Q: What does r2SCAN+rVV10 give for a top Ti atom (originally bonded to 5 O) carrying 4 CH3COO (the surface has 4 H on its O atoms) on TiO$_2$ (rutile, P4₂/mnm, clean (110) surface) (1.15 nm^2 surface supercell) (remark: a state may be metastable; crowded by its periodic images; sensitive to the slab's thickness)?
A: The atoms-in-molecules (AIM) Bader charge of Ti is 2.37 e, the total Bader charge on the ligands is -2.57 e, the Ti atom outward displacement is 3.17 Å, the shortest bond length between the Ti atom and the surface is 1.78 Å and the CN of Ti to the surface (remaining bonds, excluding ligands) is 1.

Q: What does r2SCAN + Boltzmann transport give for hexagonal CaNi$_2$Si (space group P6$_3$/mmc) (remark: this method missed its lab check)?
A: The ρ$_a$(295 K), phonon-limited is 8.27 uOhm cm, the ρ$_{ph}$ along the c axis at 295 K is 48.0 uOhm cm and the average electrical resistivity over crystal directions at 295 K, phonon scattering only is 11.4 uOhm cm.

Task: estimate the HSE06 on r2SCAN geometries result for an In atom (bonded to 5 O at 2.04 to 2.25 Å) in non-crystalline InGaZnO$_4$ formed by cooling at 270 kelvin per picosecond (defect-free, melt-quenched sample 6) (remark: such values missed their lab check, which had only other elements; a learned potential made the glass).
Answer: ¹¹⁵In quadrupolar coupling constant C_Q 227 MHz

Q: What does ωB97M-V//r2SCAN+rVV10 give for HCl on an a-HfO$_2$ surface with an OH density of 6.7 nm⁻² (coverage 0.84 per nm², reacted: split into Cl (on Hf) and H (on O), 1 Cl-H bond opened) (remark: not checked against measurements; one small patch, and a learned potential made the glass; other products may be lower)?
A: The reactive chemisorption energy, gas-phase reference (negative = exothermic) is -1.58 eV.

Q: What does PBE0-D3(BJ)//ωB97X-D3(BJ) give for the gas-phase ion-pair formation e⁻ + TMDSO → CH3SiHOSiH(CH3)2⁺ (rearranged) + CH3⁻ + e⁻ (parent molecule: 1,1,3,3-tetramethyldisiloxane) (remark: not checked against measurements)?
A: The reaction threshold energy from thermochemistry at 0 K is 10.02 eV.

Q: What does optB88-vdW on rev-vdW-DF2 geometries give for an ordered monolayer of the alcohol C12H26O (R-OH → RO* + ½ H2, R = dodecyl) on unmodified molybdenum (110) (packing density 4.09 molecules/nm², 2 per supercell) (remark: this kind of calculation missed its lab check; such changes were mostly too negative; noisy by about 0.05 eV)?
A: The work function change upon coating is -1.97 eV.

Task: estimate the ωB97M-V//ωB97X-D3(BJ) result for gas-phase bond cleavage in VO(OH)⁻ yielding V(OH) + O⁻ (remark: not checked against measurements; unsure, as CCSD(T) disagrees).
Answer: 0 K dissociation energy 6.06 eV

Task: estimate the optB88-vdW//rev-vdW-DF2 result for the reaction Si(CH3)(OC(CF3)(CHC(CF3)(O)))* → hfac* + SiCH3* on Cu(111) (hfac: hexafluoroacetylacetonate) (remark: not checked against measurements).
Answer: reaction energy with each species adsorbed separately 0.53 eV

Q: What does LAK on r2SCAN geometries give for an O atom (bonded to 1 Ga and 2 Zn; 2.99 Å from the defect) at interstitial H (charge -1; as a hydroxyl; nearest metals Ga at 2.5 Å, Ga at 2.6 Å, Ga at 2.9 Å, Ga at 3.0 Å and Zn at 3.2 Å) in amorphous 1:2:1 indium-gallium-zinc oxide (remark: such values missed their lab check; a learned potential made the glass; metals trap two of the electrons, and in HSE06 such forms are almost never as stable as charge +1)?
A: The ¹⁷O NMR quadrupolar coupling parameter C_Q is 5.16 MHz.

Task: estimate the RPBE on r2SCAN geometries result for molybdenum diffusion by exchange with a vacancy in cubic NbC (niobium carbide) (space group Fm-3m) (substituting for Nb, as a complex with a vacant Nb site) (remark: the same calculation in r2SCAN missed its lab check; the ideal crystal is unstable in this method).
Answer: extrinsic diffusion activation energy (fixed vacancy concentration) 4.30 eV

Task: estimate the r2SCAN-D4//ωB97X-D3(BJ) result for the gas-phase dissociation CH2tBu → CH3C(CH)(CH3)2 + H (parent molecule: neopentyl radical) (remark: not checked against measurements; a ground state's spin is unsure).
Answer: ΔE$_{diss}$(0 K) 4.49 eV

Task: estimate the HISS result for Sb on Si's site in beta-Si3N4 (space group P63/m) (net spin 0 μB at charge -1 and 1 μB at charge -2) (remark: it has rearranged away from the named sites; this method missed its lab check).
Answer: ε(-2/-1) − E$_v$ 5.71 eV and E$_c$ − ε(-2/-1) 0.92 eV

Q: What does HSE06 give for a near-interface Si dangling bond with two O and one Si back-bonds at SiO$_2$ on Si(110) (distance from interface 1 into the amorphous SiO$_2$: 1.4 Å) (remark: one site in one model; this method missed its lab check)?
A: The 29Si isotropic hyperfine interaction at the main spin-bearing atom, charge state 0 is -731.0 MHz.

Q: What does ωB97M-V//ωB97X-D3(BJ) give for gaseous TaF5(PMe3) (name: pentafluoro(trimethylphosphine)tantalum) (remark: not checked against measurements)?
A: The ionization energy without geometry relaxation is 10.31 eV, the adiabatic ionisation potential (AIP) for forming the cation as weakly bound fragments is 8.75 eV, the adiabatic electron affinity EA_ad is 0.64 eV and the first VDE of the corresponding monoanion is 1.40 eV.

Q: What does HSE06 + one-dimensional multiphonon theory give for a Nb$_{Ge}$ center in Ge (germanium) (M$_{tot}$ = 1 μ_B at q = 0, M$_{tot}$ = 2 μ_B at q = -1) (remark: other routes probably dominate; such values missed their lab check badly, and real capture can be far faster)?
A: The direct multiphonon hole capture cross-section at 300 K, charge state -1 is 8.9e-20 cm², the direct multiphonon hole capture cross-section at 150 K, charge state -1 is 2.7e-20 cm², the direct multiphonon hole capture cross-section at 450 K, charge state -1 is 1.6e-19 cm², the nonradiative hole capture coefficient at 300 K, direct multiphonon emission, for a centre initially in charge state -1 is 1.7e-12 cm³/s and the thermal activation energy of σ$_p$ near 300 K, hole capture by the defect in charge state -1 is 0.04 eV.

Q: What does ωB97M-V//ωB97X-D3(BJ) give for the gas-phase oxygen transfer Ni(CO)3 + N2O → NiO(CO)3 + N2 (remark: this method missed its lab check on transition metals' reaction enthalpies; a species has a lower, rearranged form)?
A: The ΔH$_{rxn}$ at 298 K is -21.2 kJ mol⁻¹, the reaction free energy ΔG at 100 °C and 1 bar is -30.8 kJ mol⁻¹, the reaction free energy ΔG at 200 °C and 1 bar is -33.3 kJ mol⁻¹, the reaction free energy ΔG at 300 °C and 1 bar is -35.8 kJ mol⁻¹ and the reaction free energy ΔG at 400 °C and 1 bar is -38.5 kJ mol⁻¹.